Simulation summary

Within PET-OMAD-S (machine-learned potential), the (010) facet of orthorhombic Ge2 Pd1 Pt1 (Pmc2_1) (18.5 Å thick film) is found to have a surface energy σ of 1.73 J/m².
orthorhombic chromium monoarsenide was studied in r2SCAN meta-GGA, where its total magnetic moment per atom equals 1.45 Bohr magnetons per atom. Experiment gives CrAs (zincblende, F-43m) a saturation moment per atom of 1.5 μB (film, 300 K, epitaxial on GaAs(001), field in plane, SQUID magnetometry).
Within PET-OMat-S (machine-learned potential), the (100) facet of monoclinic Al2 Cl3 Ga2 P3 (C2) (5.1 Å thick film) is found to have a surface energy σ of 0.46 J/m².
Within DFT (PBE), monoclinic zinc tin trioxide (C2/m) (remark: doubtful) is found to have a hole effective mass mh* harmonically averaged over directions of 3.617 m₀.
Within WC, YLuF6 (P2/m) is found to have a calculated largest Eg near the Fermi energy of 6.841 eV and a calculated occupied-unoccupied gap of 6.841 eV.
Within DFT (PBE), the (001) facet of monoclinic hafnium titanate (P2/c) (5.1 Å thick film) is found to have an electron affinity of 3.19 eV.
The (001) facet of monoclinic N1 O1 Ta1 (C2/m) (12.8 Å thick film) was studied in DFT (PBE) (remark: doubtful: it includes the strain energy of another functional's geometry), where its surface energy σ equals 1.03 J/m².
The (010) facet of orthorhombic As1 Ga1 In2 P2 (Imm2) (6.1 Å thick film) was studied in HSE06@PBE, where its calculated Eg equals 1.09 eV.
Within PBE+D3(BJ), an ultrathin sheet of monoclinic germanium monophosphide (C2/m) (2 ML) (remark: doubtful: the k-mesh, or the interpolation on it, may be too coarse) is found to have a cleavage energy Ecl of 0.82 J/m².
The (110) facet of rock-salt stannous selenide (6.3 Å thick film) was studied in DFT (PBEsol), where its calculated Eg equals 0.00 eV. When bulk SnSe (Pnma) is measured, the band gap is 0.9 eV (approximate).
Within DFT (PBE), the (10-10) surface of lonsdaleite (C) (P63/mmc) (13.1 Å film, hydrogen-capped) is found to have an electron affinity of 0.96 eV.
The (010) surface of Mg5S3Se2 (Cm) (4.1 Å film) was studied in PET-MAD-S 1.6 (machine-learned potential), where its surface energy σ equals 0.52 J/m².
A neutral In vacancy in ScCu3In2O6 (C2/m) (36-atom cell) was studied in DFT (PBEsol), where its mean outward NN displacement Δr around the defect equals 0.261 angstrom and its largest displacement of a host atom equals 0.289 angstrom.
The (11-20) surface of CoFe (R-3m) (6.2 Å film) was studied in DFT (PBEsol) (remark: doubtful), where its D(E) averaged from about 0.2 eV below to about 0.2 eV above EF equals 1.277 states/eV per atom and its spin polarisation near the Fermi level equals -64.77 %.
AlIn7P3As2Sb3 (Pm) was studied in DFT (PBEsol), where its energy relative to the composition-weighted average of In8P3As2Sb3 and Al8P3As2Sb3 in their Pm forms equals -0.355 meV/atom.
Within PET-OMat-S+D3(BJ) (machine-learned potential), a sheet of InGa2Se3 (Cm) (1 layer) is found to have a cleavage energy Ecl of 0.30 J/m².
S_Cl in a sheet of yttrium monochloride (12.5% S-doped) was studied in DFT (PBEsol) (remark: doubtful), where its D(E) averaged from about 0.4 eV below to about 0.4 eV above EF equals 1.095 states/eV per atom.
Within rev-vdW-DF2, an ultrathin sheet of β-H2NiO2 (4 ML) is found to have an electron affinity of 1.77 eV.
The (100) facet of monoclinic Mo1 W4 (C2/m) (19.3 Å thick film) was studied in EAM (force field), where its surface energy σ equals 3.10 J/m².
Within DFT (PBE), the (001) surface of HfSnO4 (P2/c) (7.9 Å film) is found to have a surface energy σ of 1.20 J/m².
Within DFT (PBE), the (001) surface of Ni3Ga4 (C2/m) (13.9 Å film) is found to have a workfunction of 4.34 eV.
A sheet of alpha-PtO2 (P-3m1) (2 layers) was studied in DFT-LDA, where its hole effective mass mh* harmonically averaged over directions equals 2.128 m₀.
tetragonal Co2 Ge1 La1 Si1 (I4mm) was studied in PET-OMAD-S (machine-learned potential), where its volume per atom equals 16.0 Å³/atom.
monoclinic Ni3 Pt1 (C2/c) was studied in DFT (PBE), where its volume per atom equals 12.2 Å³/atom.
Within DFT (PBE), the (100) facet of rutile germanium(IV) oxide (P4_2/mnm) (8.9 Å thick film) is found to have an ionisation energy of 8.38 eV.
Within PBE+D3(BJ), an ultrathin sheet of rhombohedral P2 S6 Sn1 (R3) (1 ML) is found to have a ΔEf of -0.33 eV atom⁻¹.
Within PET-MAD-S 1.6 (machine-learned potential), the (100) facet of tetragonal Bi1 La4 Sb1 (I4mm) (7.0 Å thick film) is found to have a surface energy σ of 0.87 J/m².
Within LDA (VWN), an ultrathin sheet of 1T-titanium(IV) selenide (1 ML) is found to have a D(E) averaged from about 0.2 eV below to about 0.2 eV above EF of 0.333 states/eV per atom.
Neutral V_As (next to 1 Al and 3 In) in monoclinic Al1 As2 In2 P1 (Cm) (36-atom supercell, referenced to the pure elements) was studied in r2SCAN meta-GGA (remark: doubtful: it includes the strain energy of another functional's geometry), where its formation enthalpy equals 3.34 eV.
The (110) facet of tetragonal Ag1 Ti2 Zn1 (P4/mmm) (8.0 Å thick film) was studied in DFT-LDA (remark: doubtful: it includes the strain energy of another functional's geometry), where its surface energy σ equals 1.96 J/m².
The (11-20) surface of MgCdZn2S4 (P3m1) (9.8 Å film) was studied in HSE06@PBE, where its electron affinity equals 3.36 eV.
An ultrathin sheet of S7 Se1 Sn4 was studied in DFT-LDA (remark: doubtful: the cell and its end members may not have kept one structure), where its mixing energy relative to isostructural SnS2 and SnSe2 sheets equals 2.421 meV/atom.